Calculated properties

When Nb5Cr3 in P4/mmm is calculated with PET-OMat-S (machine-learned potential), the formation enthalpy is 0.06 eV per atom. We ran PET-OMat-S (machine-learned potential) on CaPt₃Y₂ in P4/mmm and found that its incompressibility is 84 GPa. We ran SevenNet-l3i5 (machine-learned potential) on AgCu₂PbSe₄ in I4̄2m and found that its lowest optical-branch frequency at the BZ center (negative for an imaginary mode) is 35.81 cm⁻¹. We ran hybrid DFT (HSE06) on PSb₂Sc₄Te in P4/mmm and found that its formation enthalpy is -1.25 eV per atom.